{"compound": "Fr4SeS5", "space_group": "Cm", "method": "PET-MAD-S 1.6 (machine-learned potential)", "volume [Å³/atom]": 37.7}
{"compound": "Al2GaP3", "space_group": "Imm2, orthorhombic", "system": "4 GPa", "method": "DFT (r2SCAN)", "longest distance from P to its first shell of neighbours [Å]": 2.336, "change in volume [%]": -3.991}